YbAg$_5$ (F$\bar{4}$3m, No. 216) by r2SCAN → volume 20 Å³/atom
BaCu (P6$_3$/mmc, No. 194) by r2SCAN → chroma C* 17, lightness L* 79, redness a* 5, yellowness b* 16, least plasma energy over polarisations 2.72 eV, share of sunlight that a flat surface absorbs 42 %
KVO$_3$ (P4mm, No. 99) by r²SCAN+rVV10 (remark: without LO-TO splitting) → highest zone-center phonon frequency 937 cm-1
Li25Lu6Ir5 (P4/mmm) by r2SCAN → volume 20 Å³/atom
Sm$_3$TaO$_7$ (Ama2, No. 40) by r2SCAN (remark: 4f moments left out) → net magnetic moment 0.0 μB/atom
Pd$_6$S (P$\bar{3}$1c, No. 163) by r²SCAN+rVV10 → formation energy -0.2 eV/atom
TiTaH$_3$ (Pmm2, No. 25) by PBEsol → volume 8 Å³/atom
Ge2ON2 (Cmc21) by HSE06 → computed band gap 4.5 eV